{"formula": "CdHgSeTe", "sg": "R3m", "xc": "DFT (PBE)", "minimum optical phonon frequency ω_min at the Γ point (imaginary modes negative) [cm⁻¹]": 26.94}
{"formula": "AgCuCl2", "sg": "P-4m2", "xc": "PET-MAD-S 1.6+D3(BJ) (machine-learned potential)", "minimum optical phonon frequency ω_min at the Γ point (imaginary modes negative) [cm⁻¹]": -64.58}
{"formula": "MoSi2-type Hf₂Cu", "case": "-1.6% biaxial strain in the (001) plane", "xc": "DFT (PBEsol)", "minimum optical phonon frequency ω_min at the Γ point (imaginary modes negative) [cm⁻¹]": 125.4}
{"formula": "ordered CuGa₀.₅Al₀.₅O₂", "sg": "P-3m1", "xc": "DFT (PBE)", "minimum optical phonon frequency ω_min at the Γ point (imaginary modes negative) [cm⁻¹]": 62.45}
{"formula": "wurtzite BP", "sg": "P6₃mc", "case": "at 10 GPa", "xc": "GFN1-xTB (tight binding)", "minimum optical phonon frequency ω_min at the Γ point (imaginary modes negative) [cm⁻¹]": 185.8}
{"formula": "In4PN3", "sg": "P-43m", "xc": "DFT (PBE)", "minimum optical phonon frequency ω_min at the Γ point (imaginary modes negative) [cm⁻¹]": 93.87}
{"formula": "Ti3NbSi2Ge2", "sg": "Pmmm", "xc": "PET-OMAD-S (machine-learned potential)", "minimum optical phonon frequency ω_min at the Γ point (imaginary modes negative) [cm⁻¹]": -41.67}
{"formula": "NaAsF₆", "sg": "Fm-3m", "xc": "DFT (PBEsol)", "minimum optical phonon frequency ω_min at the Γ point (imaginary modes negative) [cm⁻¹]": -42.11, "mean clamped-ion dielectric constant": 1.743, "n_∞ (orientational average)": 1.320, "refractive index difference n_e − n_o": 0.000}
{"formula": "ordered Ge₀.₇₅Si₀.₂₅", "sg": "P-3m1", "xc": "GFN1-xTB (tight binding)", "minimum optical phonon frequency ω_min at the Γ point (imaginary modes negative) [cm⁻¹]": 46.87}
{"formula": "GeTe", "case": "ultrathin sheet", "xc": "r2SCAN meta-GGA", "minimum optical phonon frequency ω_min at the Γ point (imaginary modes negative) [cm⁻¹]": 60.99}
{"formula": "ordered CdI₁.₅Cl₀.₅", "sg": "R-3m", "case": "+1.6% biaxial strain in the (0001) plane", "xc": "PBE+D3(BJ)", "minimum optical phonon frequency ω_min at the Γ point (imaginary modes negative) [cm⁻¹]": 34.78, "mean clamped-ion dielectric constant": 4.723, "n_∞ (orientational average)": 2.173}
{"formula": "indium aluminum antimonide In₂AlSb₃", "sg": "P3m1", "xc": "MACE-MPA-0+D3(BJ) (machine-learned potential)", "minimum optical phonon frequency ω_min at the Γ point (imaginary modes negative) [cm⁻¹]": 22.37}
{"formula": "tungsten selenide WSe₃", "sg": "P4/nmm", "xc": "rev-vdW-DF2", "minimum optical phonon frequency ω_min at the Γ point (imaginary modes negative) [cm⁻¹]": -73.78}
{"formula": "hafnium zirconium tantalum oxide HfZr₂TaO₈", "sg": "Amm2", "xc": "SevenNet-l3i5 (machine-learned potential)", "minimum optical phonon frequency ω_min at the Γ point (imaginary modes negative) [cm⁻¹]": -34.18}
{"formula": "palladium nickel germanide PdNiGe", "sg": "P6₃/mmc", "xc": "SevenNet-l3i5 (machine-learned potential)", "minimum optical phonon frequency ω_min at the Γ point (imaginary modes negative) [cm⁻¹]": -52.46}
{"formula": "Ca₃Zn₂CdS₃Se₃", "sg": "P31m", "xc": "PET-OMAD-S (machine-learned potential)", "minimum optical phonon frequency ω_min at the Γ point (imaginary modes negative) [cm⁻¹]": 43.28}
{"formula": "tungsten cobalt silicide WCoSi₄", "sg": "P4/mmm", "xc": "SevenNet-0 (machine-learned potential)", "minimum optical phonon frequency ω_min at the Γ point (imaginary modes negative) [cm⁻¹]": 135.0}
{"formula": "molybdenum vanadium silicide MoVSi₂", "sg": "Cmmm", "xc": "PET-OMat-S (machine-learned potential)", "minimum optical phonon frequency ω_min at the Γ point (imaginary modes negative) [cm⁻¹]": -132.4}
{"formula": "SbAl₅P₃As₃", "sg": "Cm", "xc": "PET-MAD-S 1.6 (machine-learned potential)", "minimum optical phonon frequency ω_min at the Γ point (imaginary modes negative) [cm⁻¹]": 48.99}
{"formula": "hexagonal La2O2S", "sg": "P-3m1", "case": "+0.75% biaxial strain in the (0001) plane", "xc": "MACE-MPA-0 (machine-learned potential)", "minimum optical phonon frequency ω_min at the Γ point (imaginary modes negative) [cm⁻¹]": 85.18}
{"formula": "vanadium carbide VC", "sg": "P6₃/mmc", "xc": "PET-OMAD-S (machine-learned potential)", "minimum optical phonon frequency ω_min at the Γ point (imaginary modes negative) [cm⁻¹]": 284.9}
{"formula": "α-NiS", "sg": "P63/mmc", "xc": "DFT (PBE)", "minimum optical phonon frequency ω_min at the Γ point (imaginary modes negative) [cm⁻¹]": 86.92}
{"formula": "Fe₂CoNi₅ intermetallic", "sg": "Pmmm", "xc": "MEAM (force field)", "minimum optical phonon frequency ω_min at the Γ point (imaginary modes negative) [cm⁻¹]": 148.5}
{"formula": "Ge₅C₃", "sg": "P-43m", "xc": "BLYP", "minimum optical phonon frequency ω_min at the Γ point (imaginary modes negative) [cm⁻¹]": 147.3}